Q: What does PET-MAD-S 1.6+D3(BJ) (machine-learned potential) give for BSi2As [I-42d, tetragonal] ((001)-plane biaxial strain: +1.5%)?
A: The min. optical phonon freq. at Γ (imag. as negative) is 155.9 cm-1.